α-cristobalite SiO2(101) with 4.9 single silanols per nm², Sb atom (in C6H18ClInSbSi2; bonded to 2 Si and In) of the adsorbed product of the step O-InCl2* + Sb(SiMe3)3 → O-InCl(Sb(SiMe3)2)* + SiMe3Cl (earlier: InCl3 monomer binds at O-H and loses Cl as HCl), coverage 0.61 per nm² / PBEsol ΔSCF on r2SCAN+rVV10 geometries (remark: its lab check passed, but had no case like this; its calibration, in a metal, may not carry over; the product may have lower forms; less sure, as electrons probably drifted into a level that the hole pulls down) / E_B(Sb 3d5/2) (adsorbate-free surface E_vac = 0, calibrated to one experimental line): 533.68 eV